First-principles data

Compound  Space group  Case  Theory  Remark  Result
cubic strontium titanium trioxide  Pm-3m  Sr-site Cu  r2SCAN with HSE06 band edges  The perfect crystal gains by a distortion that a defect or a carrier set off in another calculation, so it is probably unstable at 0 K, and these numbers are for the undistorted form  emission width at 300 K (electron capture at charge +1) 0.69 eV
As2Ba2Mg  Cmc21  As vacancy defect, Wyck. 4a, frac. coords. 0 0.44 0.8  r2SCAN+rVV10 with HSE06 band edges  -  emission width at 300 K (electron capture at charge +2) 0.26 eV